formula & symmetry & theory & result \\
\hline
SrCu2P2 & I4/mmm & r2SCAN & λ$_{dip}$ (reflectance) 470 nm; minimum reflectance of the dip 41 % \\
C$_{10}$H$_{10}$Cl$_2$ & P2$_1$, No. 4 & r2SCAN+rVV10 & E$_{form}$ -0.1 eV per atom \\
CdKP$_3$O$_9$ & P$\bar{6}$c2, No. 188 & r2SCAN & E$_{form}$ -2.3 eV per atom \\
RbBePO$_4$ (rubidium beryllium phosphate) & Pna2$_1$, No. 33 & r2SCAN & EFG tensor eigenvalue V$_{zz}$ for Rb 4.29 ×10²¹ V/m²; η$_Q$(Rb) 0.61; size of the Rb NMR quadrupolar coupling C$_Q$ 13.9 MHz; frequency of the uppermost Rb NQR line 7.34 MHz; EFG tensor eigenvalue V$_{zz}$ for Be 0.082 ×10²¹ V/m²; η$_Q$(Be) 0.78 \\
Zn$_3$Pt$_2$ & Fdd2, No. 43 & r2SCAN & interband imaginary permittivity ε″ at 3 eV 14; interband imaginary permittivity ε″ at 5 eV 8.5 \\
C$_{24}$H$_{32}$N$_8$O$_6$S$_2$ & P$\bar{1}$, No. 2 & r2SCAN+rVV10 & shortest H–N distance 1.01 Å; shortest C–H distance 1.08 Å; shortest C–N distance 1.33 Å; shortest C–O distance 1.35 Å; distance between nearest carbon atoms 1.36 Å; shortest O–S distance 1.45 Å \\
BiY$_2$Sb & I4$_1$/amd, No. 141 & r2SCAN+rVV10 & K$_0$ 63 GPa \\
AlGa$_3$Mg$_4$Sr$_2$ & P$\bar{4}$m2, No. 115 & r2SCAN & Sr-4d N(E$_F$) per eV per Sr atom 0.53; Ga-4s N(E$_F$) per eV per Ga atom 0.038; Ga-4p N(E$_F$) per eV per Ga atom 0.87; Al-3p N(E$_F$) per eV per Al atom 0.55 \\
CuIrSr$_2$C & P4/mmm, No. 123 & r2SCAN & EFG tensor eigenvalue V$_{zz}$ for Sr -13.6 ×10²¹ V/m²; η$_Q$(Sr) 0.21; size of the Sr NMR quadrupolar coupling C$_Q$ 100 MHz; frequency of the uppermost Sr NQR line 16.7 MHz; EFG tensor eigenvalue V$_{zz}$ for C -5.77 ×10²¹ V/m²; η$_Q$(C) 0.00 \\
ZnRuSc & I4mm, No. 107 & r2SCAN & Sc-3d N(E$_F$) per eV per Sc atom 0.68; Ru-4d N(E$_F$) per eV per Ru atom 0.56; Zn-3d N(E$_F$) per eV per Zn atom 0.012 \\
InMg$_2$Sb$_2$ & P$\bar{3}$m1, No. 164 & r2SCAN+rVV10 & E$_{form}$ -0.3 eV per atom \\
AlNi$_2$La$_2$ & C2/c, No. 15 & r2SCAN & interband imaginary permittivity ε″ at 3 eV 15; interband imaginary permittivity ε″ at 5 eV 5.4 \\
CuPt$_2$Fe & P4/mmm, No. 123 & r2SCAN & Fe 3d orbital occupancy per atom 6.5; band center ε_3d − E$_F$ of occupied Fe states -3.50 eV; Pt 5d orbital occupancy per atom 9.1; band center ε_5d − E$_F$ of occupied Pt states -3.48 eV; Cu 3d orbital occupancy per atom 9.7; band center ε_3d − E$_F$ of occupied Cu states -2.38 eV \\
AlZn$_3$Hf$_2$ & Fmmm, No. 69 & r2SCAN & V/N 17 Å^3/atom \\
Nb$_3$B$_4$ & Immm, No. 71 & r2SCAN & g(E$_F$) 0.28 per eV per atom \\
AgCo$_4$Zr & F$\bar{4}$3m, No. 216 & r2SCAN & average partial charge on zirconium by Bader partitioning 1.60 e; average partial charge on cobalt by Bader partitioning -0.30 e; average partial charge on silver by Bader partitioning -0.39 e \\
Ti$_3$PdS$_6$ & R$\bar{3}$, No. 148 & r2SCAN & interband imaginary permittivity ε″ at 3 eV 11; interband imaginary permittivity ε″ at 5 eV 7.9 \\
C$_8$H$_{20}$Br$_4$N$_2$Pb & P2$_1$/c, No. 14 & r2SCAN+rVV10 & elastic modulus c$_{46}$ -0.7 GPa \\
PaMn$_2$Na$_2$Se$_6$ & C2/m, No. 12 & r2SCAN+rVV10 & E$_{form}$ -1.2 eV per atom \\
SrFeCmO$_4$ & I4mm, No. 107 & r2SCAN+U & shortest Fe–O distance 1.93 Å; Cm–O nearest-neighbor distance 2.32 Å; shortest Sr–O distance 2.36 Å \\
Au$_3$Sr$_2$Ba$_2$ & I2$_1$3, No. 199 & r2SCAN & E$_{form}$ -0.7 eV per atom \\
ThY$_2$Ce$_3$S$_6$ & C2/m, No. 12 & r2SCAN & Ce 5d orbital occupancy per atom 2.1; Ce 4f orbital occupancy per atom 1.3; band center ε_4f − E$_F$ of occupied Ce states -0.47 eV; Y 4d orbital occupancy per atom 2.0; Th 6d orbital occupancy per atom 2.8; Th 5f orbital occupancy per atom 0.6 \\
CsNiScBr6 & P312 & r2SCAN+U+rVV10 & convex hull distance ΔE$_{hull}$ 66 meV per atom; mass per unit volume 3.75 g/cc \\
AgPt$_4$La$_2$Sb$_3$ & P$\bar{4}$m2, No. 115 & r2SCAN & ε′(633 nm) 4.3; Im(ε) at 633 nm 15 \\